Computed values

We ran r2SCAN+SOC on Sb substituting for Nb in NbMo2CrN4 (P3m1) (1 in 4) and found that its electronic density of states near the Fermi level (within about 0.4 eV) is 0.452 states/eV per atom. We ran WC on Au6GeBi2 (P-3) and found that its electronic density of states near the Fermi level (within about 0.4 eV) is 0.308 states/eV per atom. We ran PBEsol on Hf2Nb4C3 (C2/m) and found that its volumetric mass density is 9.782 g/cm^3, its ⟨dNN⟩ is 2.178 Å, its lattice constant a is 5.377 Å, its b lattice parameter is 9.598 Å, its length of lattice vector c is 5.067 Å and its lattice angle β of the conventional cell is 96.90 degrees. We ran r2SCAN on a neutral Se vacancy (next to 1 Pt and 2 Sn) in a sheet of Sn2PtS4Se2 (27-atom cell) (remark: doubtful) and found that its electron affinity (EA) is 4.97 eV.